{"formula": "wurtzite CdS", "sg": "P63mc", "case": "Pd on Cd's site", "xc": "r²SCAN+rVV10", "Bader charge of the Pd atom (defect charge +1) [e]": 0.57, "Bader charge of the Pd atom (defect charge 0) [e]": 0.50, "Bader charge of the Pd atom (defect charge -1) [e]": 0.29}
{"formula": "(110) facet of ZnF2", "case": "reaction Zn(OH)* + F* + H2O(g) → Zn(OH)2* + HF(g) at a top Zn atom (originally bonded to 5 F), 1.65 nm^2 surface supercell", "xc": "rev-vdW-DF2//r²SCAN+rVV10", "remark": "not checked against measurements", "reaction energy of the ligand's uptake [eV]": 0.10}
{"formula": "Si(100)-(2×1), with one F on each dimer atom", "case": "etch step (*Si)2SnF2 → the surface without it + SnF2(g) (SnF2 leaving; once the site has reacted with 1 F2; Sn in place of the reacting Si atom), 1.18 nm² cell", "xc": "HSE06-D3(BJ)//r²SCAN+rVV10", "remark": "its k-points omit Γ, so the gap may be too wide; the saddle covers only a later part of the step; the saddle may be that of another motion", "theoretical gap of the thin slab with its surface states (at the transition state) [eV]": 1.45}
{"formula": "in-plane diffusion of Mo in the Σ3 (111)/[1-10] symmetric tilt GB of BCC W", "xc": "GGA-PBEsol", "remark": "the same calculation in r2SCAN missed its lab check", "migration barrier of the pair of substitutional Mo and a vacancy on W sites (along [1-10]) [eV]": 0.77, "migration barrier of the pair of substitutional Mo and a vacancy on W sites (along [11-2]) [eV]": 0.77, "migration barrier of the Mo interstitial or interstitialcy (along [1-10]) [eV]": 1.62, "migration barrier of the Mo interstitial or interstitialcy (along [11-2]) [eV]": 1.62}
{"formula": "CaF2", "sg": "Fm-3m", "case": "Au on Ca's site, with the pure elements as reservoirs", "xc": "rev-vdW-DF2 with HSE06 band edges", "remark": "not checked against measurements", "formation energy with Fermi level in mid gap [eV]": 10.08, "most stable charge with Fermi level in mid gap [e]": -1}
{"formula": "reaction Si3H8* → SiH3SiH2* + SiH3* on Ni/Si-terminated NiSi(111) precovered with 6.9 Cl per nm²", "case": "cell cross-section 1.16 nm^2", "xc": "RPBE//rev-vdW-DF2", "remark": "not checked against measurements; an adsorbed state may be short-lived", "reaction energy (each species adsorbed separately) [eV]": -0.12}
{"formula": "Ni substituting for Se in free-standing monolayer 2H-WSe2", "xc": "dielectric-dependent range-separated hybrid r²SCAN", "remark": "a charge is only barely stable; such values missed their lab check", "transition level above valence band (+1/0) [eV]": 0.12, "transition level below conduction band (+1/0) [eV]": 2.45, "transition level relative to the vacuum level (+1/0) [eV]": -5.64}
{"formula": "InGaZnO4", "sg": "P2/m", "case": "Li on Zn's site next to interstitial F, with its cations ordered, net spin 4 μB at charge +2 and 3 μB at charge +1", "xc": "HSE06 + one-dimensional multiphonon theory", "remark": "the same atoms are lower as another defect; the carrier changes its orbital on the way; such values missed their lab check badly, and real capture can be far faster", "direct multiphonon capture cross-section at 300 K (hole capture at charge +1) [cm²]": 4.4e-21, "direct multiphonon capture cross-section at 150 K (hole capture at charge +1) [cm²]": 2.4e-24, "direct multiphonon capture cross-section at 450 K (hole capture at charge +1) [cm²]": 1.1e-19, "direct multiphonon capture coefficient at 300 K (hole capture at charge +1) [cm³/s]": 3.6e-14, "activation energy of the capture cross-section near 300 K (hole capture at charge +1) [eV]": 0.23}
{"formula": "the aqueous equilibrium [Ge(C2O4)2(H2O)2] ⇌ [Ge(C2O4)2(OH)(H2O)]⁻ + H⁺", "case": "ligand, in any protonation state: oxalate", "xc": "LC-ωPBE-D3(BJ)/SMD//B3LYP-D4 with no outer waters and a literature proton hydration energy", "remark": "the same calculation in ωB97M-V/SMD missed its lab check; the method's mean absolute error on like measurements is 4.1 log units", "pKa at 25 °C": -7.6}
{"formula": "silicon (space group Fd-3m) substitutionally doped with beryllium to 7.7×10²⁰ atoms/cm³ (1.56 atomic percent)", "case": "without spin-orbit coupling, periodic arrangement of neutral dopant atoms, undoped bulk r2SCAN cell dimensions", "xc": "r²SCAN", "remark": "the same calculation in HSE06 missed its lab check", "theoretical change in the band gap on doping (between the host-like band edges) [eV]": -0.111}
{"formula": "wurtzite AlN", "sg": "P63mc", "case": "Sc on Al's site next to a vacancy of Al, net spin 3 μB at charge 0 and 2 μB at charge -1", "xc": "HISS", "remark": "the spin is unsure; the carrier changes its orbital on the way; from an extrapolated curve; such barriers missed their lab check, and real ones can be far lower", "classical capture barrier from the configuration-coordinate curves (hole capture at charge -1) [eV]": 0.63}
{"formula": "rhombohedral Bi2Te3", "sg": "R-3m, No. 166", "case": "sodium interstitial", "xc": "HSE", "distance from the Na atom to its nearest neighbour, Te (charge +1) [Å]": 3.02}
{"formula": "HfZrO4", "sg": "Pc", "case": "Sc on Hf's site next to a vacancy of O, on the O site with 2 Hf + 2 Zr neighbours at a mean 2.19 Å, net spin 1 μB at charge -2 and 0 μB at charge -3, in a metastable form at charge -3", "xc": "HSE", "remark": "the pair isn't bound at some charges; the host itself traps this carrier about as well", "transition level above valence band (-2/-3) [eV]": 5.53, "transition level below conduction band (-2/-3) [eV]": 0.08}
{"formula": "Ir(111) slab with a p(2×2) array of O adatoms in threefold fcc positions (¼ monolayer)", "case": "surface O atom (bonded to Ir, and to Ti of the adsorbate; 0.8 Å above the adsorbate-free surface's top heavy atom) beside intact adsorbed TiBr4, adsorbed at a surface density of 0.98 × 10¹⁴ per cm²", "xc": "r²SCAN on r²SCAN+rVV10 geometries", "remark": "at best metastable, as a reacted form is lower; a bond of the surface opens", "Bader charge of O (ground state) [e]": -0.90, "Bader charge of O (with the core hole, counting its charge) [e]": -0.64}
{"formula": "corundum (Al2O3)", "case": "complex formed by carbon replacing aluminum and lanthanum replacing aluminum, charge +2, spin 1/2, about C1 symmetry, nucleus: O with 4 Al at 1.85 to 1.98 Å, 4.83 Å from the atom with the most spin", "xc": "HSE", "net p spin on the atom (in its PAW sphere) [electrons]": 0.015}
{"formula": "CoAl", "sg": "Pm-3m, No. 221", "case": "(110) cleavage, cleaved between atomic layers 1.99 Å apart, each surface terminated by both Co and Al", "xc": "r²SCAN", "remark": "alternating moments, which are left out, would lower it", "rigid separation energy (at a rigid opening of 1.05 Å) [J/m²]": 3.164, "rigid separation energy (at a rigid opening of 1.4 Å) [J/m²]": 3.907, "rigid separation energy (at a rigid opening of 1.9 Å) [J/m²]": 4.526, "rigid separation energy (at a rigid opening of 2.6 Å) [J/m²]": 4.890, "rigid separation energy (at a rigid opening of 3.6 Å) [J/m²]": 5.034, "rigid separation energy (rigidly separated, far apart) [J/m²]": 5.074}